gaseous Cu(O2CH)2, name: bis(formato)copper
functional: binary-encounter-Bethe (BEB) theory on G0W0 levels//ωB97X-D3(BJ)
remark: not checked against measurements
total EI cross section (12 eV): 0.0539 Å²
total EI cross section (15 eV): 0.911 Å²
total EI cross section (20 eV): 3.02 Å²
total EI cross section (30 eV): 6.79 Å²
total EI cross section (50 eV): 10.8 Å²
total EI cross section (70 eV): 12.3 Å²

gaseous GeCl4(NHMe2), name: tetrachloro(dimethylamine)germanium
functional: binary-encounter-Bethe (BEB) theory on G0W0 levels//ωB97X-D3(BJ)
remark: not checked against measurements
total EI cross section (12 eV): 0.482 Å²
total EI cross section (15 eV): 3.51 Å²
total EI cross section (20 eV): 9.51 Å²
total EI cross section (30 eV): 17.8 Å²
total EI cross section (50 eV): 24.4 Å²
total EI cross section (70 eV): 25.5 Å²

gaseous SiMe3(CF3), name: trimethyl(trifluoromethyl)silane
functional: binary-encounter-Bethe (BEB) theory on G0W0 levels//ωB97X-D3(BJ)
remark: not checked against measurements
total EI cross section (12 eV): 0.0915 Å²
total EI cross section (15 eV): 1.01 Å²
total EI cross section (20 eV): 4.37 Å²
total EI cross section (30 eV): 10.0 Å²
total EI cross section (50 eV): 15.2 Å²
total EI cross section (70 eV): 16.7 Å²

gaseous TaF5(NMe3), name: pentafluoro(trimethylamine)tantalum
functional: binary-encounter-Bethe (BEB) theory on G0W0 levels//ωB97X-D3(BJ)
remark: not checked against measurements
total EI cross section (12 eV): 0.0139 Å²
total EI cross section (15 eV): 0.466 Å²
total EI cross section (20 eV): 3.93 Å²
total EI cross section (30 eV): 10.3 Å²
total EI cross section (50 eV): 16.8 Å²
total EI cross section (70 eV): 19.2 Å²

gaseous Ni(O)H, name: hydridooxonickel
functional: binary-encounter-Bethe (BEB) theory on G0W0 levels//ωB97X-D3(BJ)
remark: not checked against measurements; a ground state's spin is unsure
total EI cross section (12 eV): 0.0920 Å²
total EI cross section (15 eV): 0.667 Å²
total EI cross section (20 eV): 1.74 Å²
total EI cross section (30 eV): 3.21 Å²
total EI cross section (50 eV): 4.65 Å²
total EI cross section (70 eV): 5.19 Å²

gaseous CuFCl, name: chlorofluorocopper
functional: binary-encounter-Bethe (BEB) theory on G0W0 levels//ωB97X-D3(BJ)
remark: not checked against measurements
total EI cross section (12 eV): 0.0155 Å²
total EI cross section (15 eV): 0.624 Å²
total EI cross section (20 eV): 2.10 Å²
total EI cross section (30 eV): 4.32 Å²
total EI cross section (50 eV): 6.46 Å²
total EI cross section (70 eV): 7.19 Å²

gaseous GaMeCl2, name: dichloro(methyl)gallium
functional: binary-encounter-Bethe (BEB) theory on G0W0 levels//ωB97X-D3(BJ)
remark: not checked against measurements
total EI cross section (12 eV): 0.129 Å²
total EI cross section (15 eV): 1.65 Å²
total EI cross section (20 eV): 4.77 Å²
total EI cross section (30 eV): 8.80 Å²
total EI cross section (50 eV): 11.9 Å²
total EI cross section (70 eV): 12.5 Å²

gaseous CH2=NH, name: methanimine
functional: binary-encounter-Bethe (BEB) theory on G0W0 levels//ωB97X-D3(BJ)
remark: not checked against measurements
total EI cross section (12 eV): 0.102 Å²
total EI cross section (15 eV): 0.552 Å²
total EI cross section (20 eV): 1.51 Å²
total EI cross section (30 eV): 3.09 Å²
total EI cross section (50 eV): 4.49 Å²
total EI cross section (70 eV): 4.85 Å²

gaseous CuHCl, name: chlorohydridocopper
functional: binary-encounter-Bethe (BEB) theory on G0W0 levels//ωB97X-D3(BJ)
remark: not checked against measurements
total EI cross section (12 eV): 0.192 Å²
total EI cross section (15 eV): 1.17 Å²
total EI cross section (20 eV): 2.82 Å²
total EI cross section (30 eV): 4.98 Å²
total EI cross section (50 eV): 6.76 Å²
total EI cross section (70 eV): 7.19 Å²

gaseous Ge(iPr)Cl3, name: trichloro(isopropyl)germane
functional: binary-encounter-Bethe (BEB) theory on G0W0 levels//ωB97X-D3(BJ)
remark: not checked against measurements
total EI cross section (12 eV): 0.178 Å²
total EI cross section (15 eV): 2.56 Å²
total EI cross section (20 eV): 7.82 Å²
total EI cross section (30 eV): 15.1 Å²
total EI cross section (50 eV): 20.8 Å²
total EI cross section (70 eV): 21.8 Å²

gaseous RuO2Br, name: bromodioxoruthenium
functional: binary-encounter-Bethe (BEB) theory on G0W0 levels//ωB97X-D3(BJ)
remark: not checked against measurements
total EI cross section (12 eV): 0.299 Å²
total EI cross section (15 eV): 1.59 Å²
total EI cross section (20 eV): 4.17 Å²
total EI cross section (30 eV): 7.70 Å²
total EI cross section (50 eV): 10.7 Å²
total EI cross section (70 eV): 11.5 Å²

gaseous S2F2, name: disulfur difluoride
functional: binary-encounter-Bethe (BEB) theory on G0W0 levels//ωB97X-D3(BJ)
remark: not checked against measurements
total EI cross section (12 eV): 0.175 Å²
total EI cross section (15 eV): 0.852 Å²
total EI cross section (20 eV): 2.38 Å²
total EI cross section (30 eV): 5.06 Å²
total EI cross section (50 eV): 7.62 Å²
total EI cross section (70 eV): 8.43 Å²

gaseous CoCl2(OH2), name: aquadichlorocobalt
functional: binary-encounter-Bethe (BEB) theory on Hartree-Fock orbitals with an ωB97M-V threshold
remark: not checked against measurements
total EI cross section (12 eV): 0.135 Å²
total EI cross section (15 eV): 1.68 Å²

gaseous WOCl4(AsH3), name: (arsine)tetrachlorooxotungsten
functional: binary-encounter-Bethe (BEB) theory on G0W0 levels//ωB97X-D3(BJ)
remark: not checked against measurements
total EI cross section (12 eV): 0.504 Å²
total EI cross section (15 eV): 3.43 Å²
total EI cross section (20 eV): 9.68 Å²
total EI cross section (30 eV): 17.7 Å²
total EI cross section (50 eV): 23.8 Å²
total EI cross section (70 eV): 24.8 Å²